Simulation summary

When the (11-20) surface of YScAu2Ge2 (P3m1) (8.7 Å film) is calculated with rMS-RPBEl, the electronic DOS in a window of about ±0.2 eV centered on the Fermi energy is 0.281 states/eV per atom. We ran r2SCAN+SOC on Pd5Ge(110) surface (C2/m) (13.3 Å thick layer) and found that its electronic DOS in a window of about ±0.2 eV centered on the Fermi energy is 0.571 states/eV per atom. We ran DFT-HSE06 on a (110)-oriented film of Au8Ag (around 12 Å thick, {100} surface in the parent cubic setting) and found that its electronic DOS in a window of about ±0.2 eV centered on the Fermi energy is 0.262 states/eV per atom. When CoPt2Ni3 (Cm) is calculated with r2SCAN+rVV10, the electronic DOS in a window of about ±0.2 eV centered on the Fermi energy is 0.789 states/eV per atom, the spin polarisation of the electronic states near the Fermi level is -63.22 % and the largest atomic spin magnetic moment is 2.088 μ_B. We ran DFT-PBEsol on HfPdAu2 (Pmmn) and found that its electronic DOS in a window of about ±0.2 eV centered on the Fermi energy is 0.423 states/eV per atom, its Hill-averaged shear modulus G_H is 54.76 GPa, its VRH Young's modulus is 149.4 GPa, its Poisson's ratio from the Hill-averaged bulk and shear moduli is 0.365, its longitudinal wave velocity of the polycrystalline aggregate is 3.919 km s⁻¹ and its polycrystalline shear wave velocity is 1.809 km s⁻¹. When La3Ni4Si2 (C2/m) is calculated with DFT-PBEsol, the electronic DOS in a window of about ±0.2 eV centered on the Fermi energy is 0.785 states/eV per atom. We ran DFT-r2SCAN on AgSnBi(100) surface (I4mm) (5.0 Å thick layer) (remark: doubtful) and found that its electronic DOS in a window of about ±0.2 eV centered on the Fermi energy is 0.366 states/eV per atom. When the (11-20) surface of Hf3ZrBi2As2 (P3m1) (9.8 Å film) is calculated with DFT-r2SCAN, the electronic DOS in a window of about ±0.2 eV centered on the Fermi energy is 0.423 states/eV per atom. We ran DFT-r2SCAN on PtNb2Te6 (C2/m) and found that its electronic DOS in a window of about ±0.2 eV centered on the Fermi energy is 0.253 states/eV per atom. We ran DFT-HSE06 on MgPtPdAl(110) surface (F-43m) (4.4 Å thick layer) and found that its electronic DOS in a window of about ±0.2 eV centered on the Fermi energy is 0.386 states/eV per atom. We ran WC on the (0001) surface of IrCu2 (P-3m1) (18.8 Å film) and found that its electronic DOS in a window of about ±0.2 eV centered on the Fermi energy is 0.714 states/eV per atom. When the (100) surface of EuRh2Ge2 (I4/mmm) (8.2 Å film) is calculated with HSEsol, the electronic DOS in a window of about ±0.2 eV centered on the Fermi energy is 0.324 states/eV per atom, the spin polarisation of the electronic states near the Fermi level is 11.89 % and the largest atomic spin magnetic moment is 6.991 μ_B. We ran DFT-PBEsol on a (100)-oriented film of WCo2Ni (~9 Å slab cut parallel to {110} of the tetragonal parent structure, with Fe occupying the outermost Co sites) and found that its electronic DOS in a window of about ±0.2 eV centered on the Fermi energy is 1.259 states/eV per atom, its spin polarisation of the electronic states near the Fermi level is -24.78 % and its largest atomic spin magnetic moment is 2.143 μ_B. When TiTa2C2(110) surface (C2/c) (13.3 Å thick layer) is calculated with DFT-r2SCAN, the electronic DOS in a window of about ±0.2 eV centered on the Fermi energy is 0.455 states/eV per atom. When ScHfAg(001) surface (Pnma) (12.0 Å thick layer) is calculated with DFT (LDA), the electronic DOS in a window of about ±0.2 eV centered on the Fermi energy is 1.742 states/eV per atom. When Ni3Fe(110) surface (P4/mmm) (7.0 Å thick layer) is calculated with DFT-PBEsol, the electronic DOS in a window of about ±0.2 eV centered on the Fermi energy is 1.319 states/eV per atom, the spin polarisation of the electronic states near the Fermi level is -67.94 % and the largest atomic spin magnetic moment is 3.004 μ_B. We ran DFT-PBEsol on Y3Cu2In3 (P-62m) and found that its electronic DOS in a window of about ±0.2 eV centered on the Fermi energy is 0.593 states/eV per atom, its Hill-averaged shear modulus G_H is 35.73 GPa, its VRH Young's modulus is 92.34 GPa, its elastic constant C11 is 118.5 GPa, its elastic constant C12 is 55.06 GPa and its elastic constant C13 is 59.73 GPa. When the (001) surface of Ta2MoGe2Si4 (C2) (13.2 Å film) is calculated with HISS+SOC, the electronic DOS in a window of about ±0.2 eV centered on the Fermi energy is 0.404 states/eV per atom. When Nb2VMo(110) surface (F-43m) (6.7 Å thick layer) is calculated with DFT-r2SCAN, the electronic DOS in a window of about ±0.2 eV centered on the Fermi energy is 1.183 states/eV per atom. We ran DFT-r2SCAN on WCo3(100) surface (Pmmn) (6.1 Å thick layer) and found that its electronic DOS in a window of about ±0.2 eV centered on the Fermi energy is 0.766 states/eV per atom, its spin polarisation of the electronic states near the Fermi level is -29.23 % and its largest atomic spin magnetic moment is 1.435 μ_B. When a (111)-oriented film of Ti3Ga (t ≈ 9 Å, outermost Ga atoms replaced with Al) is calculated with DFT-r2SCAN, the electronic DOS in a window of about ±0.2 eV centered on the Fermi energy is 0.866 states/eV per atom, the spin polarisation of the electronic states near the Fermi level is 11.56 % and the largest atomic spin magnetic moment is 0.879 μ_B. When Hf2CoGe2(100) surface (P4/mbm) (9.3 Å thick layer) is calculated with DFT-PBEsol, the electronic DOS in a window of about ±0.2 eV centered on the Fermi energy is 0.425 states/eV per atom. We ran DFT-HSE06 on Sc2TiNbGe2 (P-4m2) and found that its electronic DOS in a window of about ±0.2 eV centered on the Fermi energy is 0.519 states/eV per atom. We ran HSE03+SOC on a (100) film of Sc3SiN (about 9 Å thick (on the ordered crystal's own axes)) and found that its electronic DOS in a window of about ±0.2 eV centered on the Fermi energy is 0.703 states/eV per atom.